First-principles data

Calculations on cubic ordered RbCd0.5Hg0.5F3 in No. 225 with SevenNet-0 (machine-learned potential) (remark: doubtful: the cell and its end members may not have kept one structure) yield an energy of mixing from RbCdF3 and RbHgF3 in the Pm-3m structure of 3.032 meV/atom.